Calculated properties

| Formula | Case | Method | Work function with the adsorbate present [eV] |
|---|---|---|---|
| clean Ru(0001) | intact adsorbed TiCl4, adsorption density 0.99 nm⁻² | r2SCAN on r2SCAN+rVV10 geometries | 4.80 |